Task: estimate the r²SCAN on HSE06 geometries result for a $\mathrm{Si_{Zr}}$-$\mathrm{La_{Zr}}$ pair in m-ZrO$_{2}$ (charge 0, spin 1/2, about C1 symmetry, nucleus: Zr with 7 O at 2.08 to 2.27 Å, 2.27 Å from the atom with the most spin) (remark: a lower, rearranged state exists; the isotropic part lacks core polarization; in a test radical the isotropic part was over 25% off the all-electron value).
Answer: b(⁹¹Zr) (axial hf coupling, A∥ = a + 2b) -0.37 MHz

Task: estimate the DD-PBE0 on HSE06 geometries result for a $\mathrm{La_{Zr}}$-$\mathrm{F_{O}}$ pair in Hf1 O4 Zr1 (Pc, #7) (polar orthorhombic phase, Hf and Zr in alternate (001) planes, charge -1, spin 1/2, on the O site with 1 Hf and 2 Zr at a mean 2.11 Å, about C1 symmetry, nucleus: Zr with 6 O at 2.11 to 2.42 Å and 1 F at 2.17 Å, with the most spin) (remark: hardly checked against measurements for such a metal; this charge is never the stable one; the orbital term is left out, and may be large; the isotropic part lacks core polarization).
Answer: b(⁹¹Zr) (axial hf coupling, A∥ = a + 2b) -12.8 MHz